First-principles data

Formula & Case & Method & Remark & Energy change from the isolated neutral dangling bond and gaseous HF to the initial state [eV] \\
\hline
Si_db (back-bonded to two Si and one O) in the vicinity of the interface of HfO₂/SiO₂ on a Si(001) substrate (model no. 2) & 0.5 Å into the Si from interface 1, the upper (001) face of Si against SiO2, total charge 0, reaction: Si• + HF → Si-F + H & r²SCAN+rVV10 & one path at one site in one model; the released atom ends up bonded, not free; the reactants have a lower arrangement; not checked against measurements & -0.43 \\